formula; symmetry; case; functional; result
NbWTe4; -; freestanding sheet, uniaxial strain of +0.5% in the sheet plane, transverse to the shortest primitive vector; WC; work function Φ 5.04 eV
hexagonal BaCu2Si; No. 194; -; PET-OMAD-S (machine-learned potential); "G_VRH 24.55 GPa; E_VRH 64.13 GPa; C11 134.8 GPa; C12 40.01 GPa; C13 21.64 GPa; C33 80.98 GPa"
monoclinic PbBi2O4; No. 12; -; HSE06; formation energy -0.91 eV atom⁻¹
tetragonal InAlSe2; No. 122; at 0.5 gigapascals; PBEsol0; calculated VBM–CBM gap 2.45 eV